Relaxed structures from a DFT study of the aqueous cleavage of the Si-O bond of Si(CH3)(OH)2-OH (a cluster model of a low-k organosilicate) by OH⁻; 3 further explicit waters

They can include metastable forms and fragments. Learned potentials proposed many of the starting structures.

The reactants' complex (1 C, 13 H, 7 O and 1 Si atoms, charge -1, singlet), relaxed in B3LYP-D4 in a continuum of water:
22
pbc="F F F"
C -1.825 -0.054 -2.68
Si -0.642 -0.122 -1.249
O 0.566 0.982 -1.619
O 0.046 -1.65 -1.302
O -1.286 0.177 0.189
O -0.846 -1.588 2.069
O -0.085 1.818 1.801
O 2.219 0.959 0.692
O 1.696 -1.8 0.991
H -2.634 -0.791 -2.554
H -1.317 -0.266 -3.635
H -2.287 0.944 -2.756
H -1.062 -0.908 1.347
H -0.596 1.224 1.148
H -0.914 -1.102 2.904
H 3.018 1.459 0.918
H 1.255 1.073 -0.927
H 0.862 -1.763 1.518
H 1.475 1.376 1.204
H 1.996 -0.865 0.949
H 0.674 -1.828 -0.566
H -0.313 2.727 1.556
